DFT results

Calculations on orthorhombic Al$_{10}$Co$_2$La in Cmcm, orthorhombic with r²SCAN yield a ⟨ε$_2$^inter⟩ (800–2500 nm) of 49.

Calculations on monoclinic Pt$_7$Co$_3$ in C2/m, monoclinic with r²SCAN yield a bulk modulus K of 241 GPa.

With r2SCAN+rVV10, we obtain for rhombohedral GdEuSe$_2$ in R$\bar{3}$m, rhombohedral a volume-normalized absorption cross section of a small nanosphere in water (400–700 nm) of 21 μm²/μm³ and a volume-normalized absorption cross section of a small nanosphere in water (700–1350 nm) of 20 μm²/μm³.

With r2SCAN+rVV10, we obtain for monoclinic C$_4$H$_4$Li$_2$O$_6$ in Cc, monoclinic a 1s orbital population per H atom (occupied states) of 0.5, a centre of gravity of the occupied H 1s states with respect to the top of the valence band of -5.68 eV, a 2p orbital population per C atom (occupied states) of 2.2, a centre of gravity of the occupied C 2p states with respect to the top of the valence band of -5.57 eV, a 2p orbital population per O atom (occupied states) of 4.8 and a centre of gravity of the occupied O 2p states with respect to the top of the valence band of -3.19 eV.

Calculations on La3AuZn in Cmcm with r²SCAN yield a density of states at the Fermi energy of 0.75 per eV per atom.

Calculations on K3NpF8 in I4/mmm with r2SCAN+U yield an E$_{hull}$ of 0.0 meV/atom and a ρ of 4.13 g/cm³.

With r²SCAN, we obtain for monoclinic Ti$_5$O$_2$ in C2/c, monoclinic a volume-normalized absorption cross section of a small nanosphere in water (400–700 nm) of 13 μm²/μm³ and a volume-normalized absorption cross section of a small nanosphere in water (700–1350 nm) of 4.7 μm²/μm³.

With r2SCAN+rVV10, we obtain for orthorhombic ScCs$_3$Sb$_2$ in Ibam, orthorhombic a computed energy gap of 0.99 eV.

Calculations on cubic AuCoV$_6$ in Pm$\bar{3}$, cubic with r²SCAN yield a PDOS(E$_F$) of vanadium 3d orbitals per eV per atom of V of 1.20, a PDOS(E$_F$) of cobalt 3d orbitals per eV per atom of Co of 0.83 and a PDOS(E$_F$) of gold 5d orbitals per eV per atom of Au of 0.26.

Calculations on orthorhombic CoY$_6$Te$_2$ in Amm2, orthorhombic with r2SCAN+rVV10 yield a nearest-neighbour bond length d(Y–Co) of 2.76 Å and a nearest-neighbour bond length d(Y–Te) of 3.21 Å.

With r²SCAN, we obtain for orthorhombic WIn$_2$BiO$_8$ in Cmmm, orthorhombic a formation enthalpy of -1.78 eV atom⁻¹.

With r²SCAN, we obtain for tetragonal Sn$_6$InIr$_4$ in I$\bar{4}$2m, tetragonal a volume per atom of 21.4 Å^3/atom.

Calculations on monoclinic C$_{12}$H$_{16}$CaN$_{12}$O$_{16}$Rb$_2$ in C2/m, monoclinic with r2SCAN+rVV10 shifted to the HSE06 gap yield a n (λ = 589 nm, E at 25° to c) of 1.46, a refractive index for 589 nm light polarised parallel to the b-axis of 1.76 and a n(589 nm) at 34° from the a axis of 1.80.

Calculations on trigonal AgYSe$_2$ in P3m1, trigonal with r2SCAN+rVV10 yield a 4d orbital population per Ag atom (occupied states) of 9.8, a centre of gravity of the occupied Ag 4d states with respect to the top of the valence band of -3.35 eV, a 4d orbital population per Y atom (occupied states) of 1.8, a 4p orbital population per Se atom (occupied states) of 4.8 and a centre of gravity of the occupied Se 4p states with respect to the top of the valence band of -2.45 eV.

With r²SCAN, we obtain for the 193Ir nuclear gamma resonance (NGR) spectrum of orthorhombic IrRu$_2$ in Pnma, orthorhombic an Ir isomer shift relative to Ir metal of 0.91 mm/s.

With r²SCAN, we obtain for cubic InAgScY in F$\bar{4}$3m, cubic an average volume of yttrium atoms by Bader partitioning of 16.9 Å3, an average volume of scandium atoms by Bader partitioning of 13.6 Å3, an average volume of silver atoms by Bader partitioning of 28.9 Å3 and an average volume of indium atoms by Bader partitioning of 34.1 Å3.